Calculated properties

formula	symmetry	method	energy relative to the P213 structure [meV/atom]
cobalt silicide (CoSi)	F4̄3m	PET-OMat-S (machine-learned potential)	982.9